Calculations on the V_N–F complex in MoN (molybdenum mononitride) (Pnma) (F neighboring 6 Mo and 2 N, vacancy creation included, reference states: F2(g) for added F, elemental nitrogen for removed N) with r2SCAN+rVV10 on rescaled r2SCAN geometries (remark: not checked against measurements; the defect's cell may have distorted, which slightly raises its energy) yield a heat of solution without zero-point correction of 0.04 eV and a solution energy including r2SCAN zero-point energy of 0.07 eV.